[rVV10] ScPt2Ga4 [R-3m]: formation enthalpy = -0.68 eV/atom
[SG4] MgPbBeSnTe4 [P2/m]: formation enthalpy = -0.29 eV/atom
[PBEsol] Sc3CuO6 [P-1]: formation enthalpy = -2.85 eV/atom
[r2SCAN] MgCd2Zn2O5 [R3m]: formation enthalpy = -1.64 eV/atom
[PET-OMat-S (machine-learned potential)] LiLuS2 [R-3m]: formation enthalpy = -1.87 eV/atom
[LDA] AuAlS2 [Pccm] (remark: doubtful: it relaxed to a cell whose proportions differ from the given one's by over 8%): formation enthalpy = -0.77 eV/atom
[optB88-vdW] MgPd2Cu [Fm-3m] (remark: doubtful: it includes the strain energy of another functional's geometry): formation enthalpy = -0.49 eV/atom
[MACE-MPA-0 (machine-learned potential)] Mg2Ir2Al [Immm]: formation enthalpy = -0.53 eV/atom